DFT results

1. bare Ru(0001), band of the antisymmetric Ru-B stretch of B bonded to three Ru (mixed with the antisymmetric stretch of H bonded to B and Ru; the higher in wavenumber of 2 such; one mode per cell) at the reacting site after the step BH3 → BH2* + H*, 1.0 nm² cell: r2SCAN+rVV10 (remark: such values missed their lab check in r2SCAN+rVV10; the product may have lower forms) harmonic wavenumber 451 cm-1, harmonic wavenumber with D in place of H 417 cm-1
2. ordered Hf$_{0.5}$Zr$_{0.5}$O$_2$ [Pc], tungsten incorporated on the hafnium sublattice paired with hydrogen in an interstitial position, polar orthorhombic phase, Hf and Zr in alternate (001) planes, charge -1, C1 symmetry, local vibrational mode: the 2nd highest of 3: RPBE at r2SCAN's lattice harmonic wavenumber 1447 cm-1
3. otherwise Cl-terminated Si(001)-2×1, band of the symmetric Si-Cl stretch of Cl bonded to Si (mixed with the Si-Si stretch of SiH bonded to two Cl and Si; one mode per cell) at the reacting site after the step SiHCl3(g) → SiHCl2* + Cl* (at the two atoms of one dimer (bare Si and bare Si)), simulation cell of 2.4 nm²: PBEsol (remark: the product may have lower forms) harmonic wavenumber 537 cm-1
4. α-cristobalite SiO2(101) with 4.9 single silanols per nm², band of the Hf-O stretch of OH bonded to Hf (mixed with the bend of OH bonded to Hf; the 2nd highest in wavenumber of 3 such; one mode per cell) at the reacting site before the step Hf-O-H* + GaMe3 → Hf-O-GaMe2* + CH4 (earlier: HfCl4 binds at O-H and loses Cl as HCl, then H2O replaces the grafted group's Cl with OH, releasing HCl (three times)), 1.6 nm² cell: PBEsol (remark: such values missed their lab check in r2SCAN+rVV10; less sure, as it couples to atoms that were held) harmonic wavenumber 617 cm-1